## tetragonal Ca$_3$Y$_2$Cu$_5$O$_{10}$ (space group P4/mmm), wavelength: 633, thickness: 10
r2SCAN meta-GGA results
contrast of the reflectance between polarisations at 633 nm: 4 points
mean absorption of a small sphere in water from 400 to 700 nm: 10.7 μm² per μm³
mean absorption of a small sphere in water from 700 to 1350 nm: 29.3 μm² per μm³
mean ε2 of the transitions between bands from 800 to 2500 nm: 2.1

## tetragonal Cu$_2$ZnBeTe$_4$ (space group I$\bar{4}$2m)
r²SCAN+rVV10 results
contrast of the reflectance between polarisations at 633 nm: 32 points

## monoclinic SrCaVMoO$_6$ (space group P2$_1$), wavelength: 633, thickness: 10
r2SCAN meta-GGA results
contrast of the reflectance between polarisations at 633 nm: 46 points
mean absorption of a small sphere in water from 400 to 700 nm: 4.7 μm² per μm³
mean absorption of a small sphere in water from 700 to 1350 nm: 38.8 μm² per μm³
mean ε2 of the transitions between bands from 800 to 2500 nm: 25.2

## tetragonal LiZn$_5$N$_4$ (space group P$\bar{4}$2m), wavelength: 633, thickness: 10
r2SCAN meta-GGA results
contrast of the reflectance between polarisations at 633 nm: 2 points

## tetragonal SrLaC$_4$ (space group I4$_1$/amd)
r2SCAN meta-GGA results
contrast of the reflectance between polarisations at 633 nm: 62 points
mean ε2 of the transitions between bands from 800 to 2500 nm: 11.6
mean absorption of a small sphere in water from 700 to 1350 nm: 35.0 μm² per μm³
mean absorption of a small sphere in water from 400 to 700 nm: 15.8 μm² per μm³

## tetragonal Na$_2$W$_2$O$_5$N (space group P4/mmm)
r2SCAN meta-GGA results
contrast of the reflectance between polarisations at 633 nm: 4 points
mean ε2 of the transitions between bands from 800 to 2500 nm: 0.3
mean absorption of a small sphere in water from 700 to 1350 nm: 39.6 μm² per μm³
mean absorption of a small sphere in water from 400 to 700 nm: 3.4 μm² per μm³

## trigonal Sc$_2$NF$_2$ (space group P$\bar{3}$m1)
r2SCAN meta-GGA results
contrast of the reflectance between polarisations at 633 nm: 45 points
mean ε2 of the transitions between bands from 800 to 2500 nm: 0.2
mean absorption of a small sphere in water from 700 to 1350 nm: 28.5 μm² per μm³
mean absorption of a small sphere in water from 400 to 700 nm: 23.6 μm² per μm³

## Sr2TaO4 (space group I4/mmm)
r2SCAN meta-GGA results
contrast of the reflectance between polarisations at 633 nm: 24 points
mean ε2 of the transitions between bands from 800 to 2500 nm: 4.0
mean absorption of a small sphere in water from 700 to 1350 nm: 30.0 μm² per μm³
mean absorption of a small sphere in water from 400 to 700 nm: 8.0 μm² per μm³